First-principles data

compound; symmetry; system; functional; remark; product of resistivity and electron mean free path along the c direction [10⁻¹⁶ Ω m²]
BaIr2As2; I4/mmm; -; r²SCAN; -; 14.57
La2NiPd; P4/mmm; -; r²SCAN; -; 12.06
LaAu2ZnGa; I-4m2; -; PBEsol; -; 19.05
Pt3AuInSn; P3m1; -; PBEsol; -; 12.38
SrMgCuGa; R3m; -; r²SCAN; -; 28.13
Ni2In-type magnesium stannide; -; -; PBEsol; -; 10.23
TiNbAs; P4/nmm; -; r²SCAN; -; 18.89
Ti4AuCu; P4/mmm; on the lattice of Ti4NiCu; r²SCAN; -; 32.81
SrPtGa2Si; I4mm; on the lattice of SrPtAl2Si; r²SCAN; -; 15.00
Hf4Zr; I4/m; on the lattice of Sc4Zr; r²SCAN; -; 11.37
Nb2MoAu; P4/mmm; -; r²SCAN; doubtful; 8.298
AuIn2Cu2Sb; R-3m; -; r²SCAN; -; 12.44
TaZn3; P4/mmm; -; r²SCAN; -; 36.91
Co2Si2Ge; P-3m1; on the lattice of Co2Ga2Ge; r²SCAN; -; 39.49
Ca3Cd2Al; P4/mmm; -; PBEsol; -; 15.57
Au5In; P-62m; -; PBEsol; -; 8.424
HfTaAu; P4/nmm; -; r²SCAN; -; 24.38
SrNiGaGe2; I4mm; on the lattice of SrNiSnGe2; r²SCAN; -; 17.41
MoIr2Si2; P-3m1; -; r²SCAN; -; 10.23
Ti2PtNiAl2; P-6m2; -; r²SCAN; -; 4.604
Mg3PtZn2; P4/mmm; on the lattice of Mg3PtAu2; r²SCAN; -; 10.88
SrCdZn2Si2; P-3m1; -; r²SCAN; -; 86.08
CuGaZn; P4/nmm; -; r²SCAN; -; 9.327
PtNiCu2; P4/mmm; -; r2SCAN+rVV10; -; 9.891
SrMgZn; P4/nmm; -; r²SCAN; -; 52.34
ZrInSe; P4/nmm; -; r²SCAN; -; 106.0
ZnY2ScN; P4/mmm; -; r²SCAN; -; 19.37
YRu2AsSi; I4mm; -; r²SCAN; -; 9.901
Be5Hf; P6/mmm; -; r²SCAN; -; 21.67
SrPd2Sn2; I4/mmm; -; PBEsol; -; 12.76
CaLa3; P-6m2; on the lattice of CaY3; r²SCAN; -; 35.37
NiSn2; I4/mcm; -; r²SCAN; -; 12.46